Simulation summary

Q: What does r²SCAN give for Ba$_2$Pt$_6$SiAs (R$\bar{3}$m, #166)?
A: The mean interband ε″ (800–2500 nm) is 26.